Computed values

With PBEsol on HSE06 geometries, we obtain for a Zn-on-Al substitution adjacent to a C-on-Al substitution in corundum (alumina) (charge +2, spin 1, about C1 symmetry, nucleus: Al with 6 O at 1.79 to 2.00 Å, 3.32 Å from the atom with the most spin) an e²qQ/h of ²⁷Al of -3.83 MHz and a spin-up minus spin-down electron count in the atom's Voronoi cell of -0.004 electrons. Calculations on tin-doped Hf0.5Zr0.5O2, antipolar orthorhombic phase (Pbca), dopant concentration 6.25% of cation sites (+2% biaxial strain relative to the polar phase's (111) plane, lowest-energy orientation for this phase, one Hf15Zr15Sn2O64 SQS cell) with r2SCAN+rVV10 (remark: not checked against measurements) yield a smallest of the three pseudocubic lattice parameters of 5.064 Å, an intermediate pseudocubic lattice parameter of 5.104 Å and a longest pseudocubic axis of 5.285 Å.